Calculated properties

formula  symmetry  method  remark  hole mass (harmonic mean over directions) [m_e]
PbSrHf2O6  Pmm2  WC  doubtful  1.768